Simulation summary

Co6HfZr2Si6 in C2/m, -0.75% uniaxial strain along [100] by DFT (PBE) => distance from Si to its farthest first-shell neighbor 2.343 angstrom, mean transverse strain ε_trans 0.213 %
ordered Sn0.5Ge0.25Si0.25O2 in Pmmm by DFT (PBE) => distance from Si to its farthest first-shell neighbor 1.963 angstrom
Co2Sc3Si3 in Cmcm, pressure: 5 GPa by DFT (PBEsol) => distance from Si to its farthest first-shell neighbor 2.970 angstrom, volume strain ε_V -3.337 %
Si4C3Ge in Pmm2, pressure: 6 GPa by rev-vdW-DF2 => distance from Si to its farthest first-shell neighbor 2.419 angstrom, volume strain ε_V -6.875 %